Relaxed structures from a DFT study of these cases:
- bis(ethylcyclopentadienyl)ruthenium adsorbed on a full inhibitor layer of trimethoxy(propyl)silane (bound by Si(nPr)(OMe)3 → SiC6H15O3* + ½ H2; 1.4 per nm²) on bare Co(0001)
- the reaction Ru(EtCp)2 → C14H17Ru* + H* (by C-H scission; Ru(EtCp)2 = bis(ethylcyclopentadienyl)ruthenium) at a full inhibitor layer of trimethoxy(propyl)silane (bound by Si(nPr)(OMe)3 → SiC6H15O3* + ½ H2; 1.4 per nm²) on bare Co(0001)
- the reaction Ru(EtCp)2 → Ru(EtCp)* + EtCp* (Ru(EtCp)2 = bis(ethylcyclopentadienyl)ruthenium) at a full inhibitor layer of trimethoxy(propyl)silane (bound by Si(nPr)(OMe)3 → SiC6H15O3* + ½ H2; 1.4 per nm²) on bare Co(0001)
- bis(ethylcyclopentadienyl)ruthenium adsorbed on a full inhibitor layer of trimethoxy(propyl)silane (bound by Si(nPr)(OMe)3 → SiC6H15O3* + ½ H2; 1.4 per nm²), less one molecule per cell, on bare Co(0001)
- the reaction Ru(EtCp)2 → C14H17Ru* + H* (by C-H scission; Ru(EtCp)2 = bis(ethylcyclopentadienyl)ruthenium) at a full inhibitor layer of trimethoxy(propyl)silane (bound by Si(nPr)(OMe)3 → SiC6H15O3* + ½ H2; 1.4 per nm²), less one molecule per cell, on bare Co(0001)
- the reaction Ru(EtCp)2 → Ru(EtCp)* + EtCp* (Ru(EtCp)2 = bis(ethylcyclopentadienyl)ruthenium) at a full inhibitor layer of trimethoxy(propyl)silane (bound by Si(nPr)(OMe)3 → SiC6H15O3* + ½ H2; 1.4 per nm²), less one molecule per cell, on bare Co(0001)

They can include metastable forms and reference structures, such as a clean host or a free molecule. Learned potentials proposed many of the starting structures, and made any amorphous part.

A slab (C20Co112H33O3RuSi, net moment 200.6 μB), relaxed in r2SCAN+rVV10 with the first 56 atoms held:
170
Lattice="13.0347 0 0 -6.5174 11.2884 0 0 0 27.5" pbc="T T F"
Co 3.724 0.537 6
Co 10.242 0.537 6
Co -0.466 1.344 6
Co 6.052 1.344 6
Co 1.862 2.15 6
Co 8.38 2.15 6
Co 4.19 2.957 6
Co 10.707 2.957 6
Co 0 3.763 6
Co 6.517 3.763 6
Co 2.328 4.569 6
Co 8.845 4.569 6
Co -1.862 5.375 6
Co 4.655 5.375 6
Co 0.465 6.182 6
Co 6.983 6.182 6
Co -3.724 6.988 6
Co 2.793 6.988 6
Co -1.397 7.794 6
Co 5.121 7.794 6
Co 0.931 8.601 6
Co 7.448 8.601 6
Co -3.259 9.407 6
Co 3.259 9.407 6
Co -0.931 10.213 6
Co 5.586 10.213 6
Co -5.121 11.02 6
Co 1.397 11.02 6
Co 5.121 0.269 8.001
Co 11.638 0.269 8.001
Co 0.931 1.075 8.001
Co 7.448 1.075 8.001
Co 3.259 1.881 8.001
Co 9.776 1.881 8.001
Co -0.931 2.688 8.001
Co 5.586 2.688 8.001
Co 1.397 3.494 8.001
Co 7.914 3.494 8.001
Co 3.724 4.3 8.001
Co 10.242 4.3 8.001
Co -0.465 5.107 8.001
Co 6.052 5.107 8.001
Co 1.862 5.913 8.001
Co 8.38 5.913 8.001
Co -2.328 6.719 8.001
Co 4.19 6.719 8.001
Co 0 7.526 8.001
Co 6.517 7.526 8.001
Co -4.19 8.332 8.001
Co 2.328 8.332 8.001
Co -1.862 9.138 8.001
Co 4.655 9.138 8.001
Co 0.466 9.945 8.001
Co 6.983 9.945 8.001
Co -3.724 10.751 8.001
Co 2.793 10.751 8.001
Co 3.726 0.527 10.044
Co 10.252 0.554 10.042
Co -0.457 1.329 10.034
Co 4.188 2.961 10.038
Co 10.703 2.967 10.046
Co 0.01 3.76 10.043
Co -1.867 5.379 10.037
Co 6.959 6.179 9.989
Co 5.115 7.801 10.038
Co -0.942 10.214 10.047
Co 1.394 11.043 10.049
Co 6.06 1.354 10.08
Co 1.857 2.162 10.062
Co 8.362 2.165 10.108
Co 6.54 3.76 10.107
Co 8.867 4.546 10.081
Co 2.32 4.579 10.098
Co 4.645 5.373 10.058
Co 0.506 6.196 10.065
Co -3.722 7.021 10.058
Co 2.77 7.003 10.099
Co -1.375 7.799 10.064
Co 0.944 8.619 10.064
Co 7.48 8.596 10.083
Co -3.265 9.387 10.101
Co 3.252 9.416 10.067
Co 5.599 10.209 10.052
Co -5.103 11.01 10.053
Co 3.246 1.835 11.934
Co -0.949 2.67 11.917
Co -0.447 5.125 11.895
Co 8.296 5.928 11.865
Co 4.194 6.715 11.95
Co 6.503 7.545 11.935
Co 0.462 9.971 11.949
Co 2.797 10.81 11.95
Co 5.136 0.29 11.973
Co 11.641 0.274 11.971
Co 0.927 1.023 11.955
Co 9.773 1.906 11.98
Co 5.551 2.715 12.03
Co 3.717 4.252 12.012
Co 6.034 5.104 11.99
Co -2.332 6.716 11.974
Co 0.012 7.538 11.977
Co -1.841 9.155 12.018
Co 4.679 9.158 11.96
Co 6.989 9.917 11.99
Co -3.732 10.735 12.02
Co 7.47 1.086 12.103
Co 1.368 3.438 12.101
Co 10.297 4.306 12.101
Co 2.347 8.41 12.053
Co 7.939 3.53 12.227
Co 1.886 5.927 12.243
Co -4.146 8.284 12.322
H -3.173 9.53 13.12
C 2.251 4.525 13.507
C 9.144 6.613 13.585
H 0.558 3.147 13.709
C -2.729 5.689 13.838
C 7.983 5.804 13.897
H 3.267 4.396 13.953
Ru 6.827 2.509 14.123
O 2.646 8.395 14.113
C 8.359 4.406 14.212
C 9.835 4.367 14.159
H -1.765 6.039 14.213
H 7.032 6.219 14.22
Si 1.992 6.84 14.262
H 4.272 1.015 14.401
C 1.227 3.825 14.373
H -1.437 3.236 14.634
H 0.487 4.545 14.739
H 3.17 10.271 14.702
H 4.743 5.68 14.82
O 0.488 6.966 14.944
H 0.012 10.964 14.862
C 5.112 1.387 14.972
H 10.089 2.431 14.989
C 10.593 3.402 15.029
H 2.422 2.182 15.102
C 2.596 9.425 15.086
C 6.318 0.667 15.231
H 7.968 4.013 15.167
H 1.564 9.736 15.257
H 4.671 7.361 15.367
C 1.739 2.938 15.491
C 5.197 2.644 15.642
H 4.45 3.42 15.648
O 2.89 6.289 15.561
C 4.303 6.349 15.575
H 9.071 0.55 16.046
H 0.911 2.417 15.979
H 3.033 9.075 16.027
C 7.143 1.453 16.097
H 2.256 3.541 16.241
C 6.431 2.665 16.343
C 0.227 7.098 16.336
C 10.694 3.904 16.472
H -1.767 4.832 16.517
H -0.82 7.383 16.452
H 4.65 6.04 16.564
C 8.407 1.027 16.768
H 0.858 7.861 16.799
H 9.706 4.112 16.892
H 0.406 6.152 16.854
H 6.794 3.484 16.95
H 8.934 1.909 17.138
H 11.187 3.168 17.111
H 1.076 10.472 17.585
C 8.126 0.071 17.931
H 2.538 11.037 18.404
H 7.506 0.553 18.689

A slab (C20Co112H33O3RuSi, net moment 200.8 μB), relaxed in r2SCAN+rVV10 with the first 56 atoms held:
170
Lattice="13.0347 0 0 -6.5174 11.2884 0 0 0 27.5" pbc="T T F"
Co 3.724 0.537 6
Co 10.242 0.537 6
Co -0.466 1.344 6
Co 6.052 1.344 6
Co 1.862 2.15 6
Co 8.38 2.15 6
Co 4.19 2.957 6
Co 10.707 2.957 6
Co 0 3.763 6
Co 6.517 3.763 6
Co 2.328 4.569 6
Co 8.845 4.569 6
Co -1.862 5.375 6
Co 4.655 5.375 6
Co 0.465 6.182 6
Co 6.983 6.182 6
Co -3.724 6.988 6
Co 2.793 6.988 6
Co -1.397 7.794 6
Co 5.121 7.794 6
Co 0.931 8.601 6
Co 7.448 8.601 6
Co -3.259 9.407 6
Co 3.259 9.407 6
Co -0.931 10.213 6
Co 5.586 10.213 6
Co -5.121 11.02 6
Co 1.397 11.02 6
Co 5.121 0.269 8.001
Co 11.638 0.269 8.001
Co 0.931 1.075 8.001
Co 7.448 1.075 8.001
Co 3.259 1.881 8.001
Co 9.776 1.881 8.001
Co -0.931 2.688 8.001
Co 5.586 2.688 8.001
Co 1.397 3.494 8.001
Co 7.914 3.494 8.001
Co 3.724 4.3 8.001
Co 10.242 4.3 8.001
Co -0.465 5.107 8.001
Co 6.052 5.107 8.001
Co 1.862 5.913 8.001
Co 8.38 5.913 8.001
Co -2.328 6.719 8.001
Co 4.19 6.719 8.001
Co 0 7.526 8.001
Co 6.517 7.526 8.001
Co -4.19 8.332 8.001
Co 2.328 8.332 8.001
Co -1.862 9.138 8.001
Co 4.655 9.138 8.001
Co 0.466 9.945 8.001
Co 6.983 9.945 8.001
Co -3.724 10.751 8.001
Co 2.793 10.751 8.001
Co -0.462 1.34 10.037
Co 1.861 2.149 10.045
Co 4.187 2.951 10.006
Co 6.957 6.179 9.981
Co -3.718 7.025 10.049
Co 2.797 6.989 10.025
Co -1.393 7.796 10.036
Co 5.109 7.807 10.038
Co 0.935 8.618 10.044
Co 3.733 0.524 10.067
Co 10.238 0.535 10.077
Co 6.064 1.348 10.075
Co 8.365 2.162 10.092
Co 10.707 2.967 10.055
Co 0.015 3.763 10.07
Co 6.545 3.763 10.112
Co 8.877 4.546 10.07
Co 2.326 4.573 10.079
Co -1.842 5.364 10.078
Co 4.668 5.377 10.05
Co 0.482 6.186 10.068
Co 7.477 8.6 10.077
Co -3.272 9.402 10.092
Co 3.248 9.438 10.086
Co -0.924 10.216 10.07
Co 5.605 10.207 10.06
Co -5.116 11.02 10.059
Co 1.413 11.024 10.102
Co 8.294 5.931 11.835
Co 3.231 1.879 11.943
Co 3.732 4.303 11.944
Co -0.008 7.544 11.942
Co 6.488 7.538 11.912
Co 5.138 0.273 12.009
Co 11.678 0.269 11.953
Co 0.946 1.085 11.981
Co 9.782 1.915 11.968
Co -0.94 2.662 11.952
Co 5.505 2.725 11.991
Co -0.415 5.098 12.011
Co -2.34 6.712 11.979
Co 4.151 6.717 11.959
Co 2.321 8.293 11.985
Co -1.866 9.144 11.959
Co 4.665 9.124 11.97
Co 0.481 9.934 12.011
Co 6.995 9.934 12.02
Co -3.717 10.756 12.027
Co 7.472 1.092 12.067
Co 1.403 3.491 12.077
Co 10.272 4.326 12.13
Co 6.034 5.103 12.061
Co 1.858 5.916 12.089
Co 2.833 10.782 12.122
Co 7.941 3.53 12.182
Co -4.173 8.277 12.334
H -4.67 9.753 13.076
C 1.006 4.8 13.473
C 8.972 6.65 13.581
H -0.083 4.971 13.789
C 7.792 5.837 13.84
C -2.92 5.728 13.862
Ru 6.75 2.529 14.03
Si 2.248 8.924 14.117
C 8.16 4.444 14.231
C 9.645 4.408 14.176
H 6.842 6.266 14.162
O 2.971 10.448 14.234
H -1.972 6.085 14.261
H -1.381 11.275 14.373
H 4.259 6.628 14.512
H -0.161 7.399 14.461
H 2.819 4.544 14.581
H -1.623 3.3 14.688
H 3.888 2.337 14.843
C 1.755 4.7 14.792
O 0.759 9.239 14.797
H 11.217 0.079 14.861
C 5.545 0.836 14.91
H 9.898 2.469 14.973
H 4.996 8.175 14.975
C 10.391 3.443 15.053
C 4.877 2.064 15.183
H 1.299 2.615 15.183
H 7.801 4.164 15.228
C -0.117 8.208 15.208
H 1.686 5.661 15.321
C 4.226 7.444 15.254
O 2.941 8.018 15.322
H -1.122 8.623 15.315
C 3.77 10.977 15.286
H 7.543 0.075 15.514
C 6.824 0.876 15.544
C 1.242 3.579 15.696
H 9.75 0.503 15.778
C 5.728 2.869 15.999
H 0.201 3.749 15.976
H 4.628 4.672 15.951
H 3.992 10.2 16.019
C 6.925 2.11 16.231
H 4.467 7.033 16.238
H 0.213 7.781 16.161
C 10.429 3.903 16.514
H 1.83 3.525 16.616
C 5.372 4.192 16.591
H -2.041 4.833 16.614
H 6.246 4.853 16.606
H 7.774 2.439 16.815
H 9.425 4.091 16.901
H 10.903 3.15 17.148
H 3.947 3.395 18.024
C 4.822 4.048 18.013
H 4.529 5.019 18.416
H 5.57 3.613 18.679

A slab (C6Co112H15O3Si, net moment 199.9 μB), relaxed in r2SCAN+rVV10 with the first 56 atoms held:
137
Lattice="13.0347 0 0 -6.5174 11.2884 0 0 0 25" pbc="T T F"
Co 3.724 0.537 6
Co 10.242 0.537 6
Co -0.466 1.344 6
Co 6.052 1.344 6
Co 1.862 2.15 6
Co 8.38 2.15 6
Co 4.19 2.957 6
Co 10.707 2.957 6
Co 0 3.763 6
Co 6.517 3.763 6
Co 2.328 4.569 6
Co 8.845 4.569 6
Co -1.862 5.375 6
Co 4.655 5.375 6
Co 0.465 6.182 6
Co 6.983 6.182 6
Co -3.724 6.988 6
Co 2.793 6.988 6
Co -1.397 7.794 6
Co 5.121 7.794 6
Co 0.931 8.601 6
Co 7.448 8.601 6
Co -3.259 9.407 6
Co 3.259 9.407 6
Co -0.931 10.213 6
Co 5.586 10.213 6
Co -5.121 11.02 6
Co 1.397 11.02 6
Co 5.121 0.269 8.001
Co 11.638 0.269 8.001
Co 0.931 1.075 8.001
Co 7.448 1.075 8.001
Co 3.259 1.881 8.001
Co 9.776 1.881 8.001
Co -0.931 2.688 8.001
Co 5.586 2.688 8.001
Co 1.397 3.494 8.001
Co 7.914 3.494 8.001
Co 3.724 4.3 8.001
Co 10.242 4.3 8.001
Co -0.465 5.107 8.001
Co 6.052 5.107 8.001
Co 1.862 5.913 8.001
Co 8.38 5.913 8.001
Co -2.328 6.719 8.001
Co 4.19 6.719 8.001
Co 0 7.526 8.001
Co 6.517 7.526 8.001
Co -4.19 8.332 8.001
Co 2.328 8.332 8.001
Co -1.862 9.138 8.001
Co 4.655 9.138 8.001
Co 0.466 9.945 8.001
Co 6.983 9.945 8.001
Co -3.724 10.751 8.001
Co 2.793 10.751 8.001
Co -0.463 1.351 10.046
Co 4.2 2.964 10.047
Co 10.713 2.964 10.05
Co 4.667 5.38 10.048
Co 2.801 6.98 10.045
Co -1.396 7.803 10.046
Co 3.727 0.547 10.056
Co 10.237 0.534 10.071
Co 6.056 1.351 10.051
Co 1.867 2.165 10.06
Co 8.382 2.158 10.052
Co 0.011 3.772 10.09
Co 6.527 3.771 10.065
Co 2.328 4.577 10.089
Co 8.854 4.578 10.059
Co -1.838 5.378 10.065
Co 0.483 6.184 10.089
Co 6.992 6.189 10.06
Co -3.719 6.996 10.057
Co 5.122 7.798 10.062
Co 0.931 8.625 10.071
Co 7.455 8.607 10.062
Co -3.259 9.422 10.055
Co 3.259 9.422 10.08
Co -0.911 10.22 10.084
Co 5.595 10.214 10.058
Co -5.118 11.032 10.063
Co 1.407 11.008 10.107
Co 5.115 0.285 11.974
Co 11.672 0.272 11.96
Co 0.951 1.091 11.983
Co 7.444 1.101 11.969
Co 3.253 1.897 11.977
Co 9.78 1.908 11.961
Co -0.936 2.662 11.984
Co 5.585 2.696 11.981
Co 7.915 3.505 11.987
Co 3.746 4.304 11.967
Co 10.24 4.307 11.976
Co 6.059 5.117 11.987
Co 8.387 5.918 11.987
Co -2.327 6.727 11.97
Co 4.18 6.712 11.985
Co 0.005 7.541 11.962
Co 6.527 7.526 11.984
Co -4.191 8.338 11.986
Co 2.342 8.287 11.989
Co -1.884 9.136 11.963
Co 4.674 9.113 11.991
Co 6.991 9.946 11.985
Co -3.72 10.765 11.993
Co 1.403 3.51 12.083
Co -0.478 5.107 12.063
Co 1.859 5.911 12.117
Co 0.444 9.95 12.113
Co 2.838 10.783 12.065
C 0.884 4.827 13.457
H -0.239 5.073 13.726
Si 2.112 9.145 14.032
O 3.066 10.534 14.171
O 0.581 9.793 14.319
H -0.591 8.11 14.733
H 2.521 4.425 14.789
H 3.739 6.782 14.775
C 1.45 4.638 14.851
H -1.367 9.696 14.932
H 8.423 0.743 15.036
H 10.186 1.012 15.006
H 0.884 2.563 15.109
C -0.44 9.14 15.077
C 9.4 0.271 15.157
H 1.344 5.586 15.397
O 2.366 8.231 15.375
C 0.738 3.52 15.615
C 3.566 7.499 15.589
H -0.337 3.709 15.67
H 4.431 8.166 15.651
H -0.161 9.133 16.131
H 2.967 11.124 16.155
H 3.463 6.954 16.527
H 1.126 3.441 16.632
